crystal; symmetry; system; method; remark; result
L11 PtCu; #166; -; rSCAN; -; "D(E) averaged from about 0.2 eV below to about 0.2 eV above E_F 0.393 states/eV per atom; average Fermi velocity 8.005 10⁵ m/s"
PtPbH6; R-3m; -; HSE06; doubtful: it includes the strain energy of another functional's geometry; formation energy from the elements 0.00 eV atom⁻¹
PtAgO2 (platinum silver oxide); #10; -; r2SCAN; -; average volume per atom 13.6 Å3/atom
Ta-Nb-Mn-In compound Ta5Nb3Mn4In4; #107; external pressure of 7.5 GPa; LDA (VWN); -; D(E) averaged from about 0.4 eV below to about 0.4 eV above E_F 0.724 states/eV per atom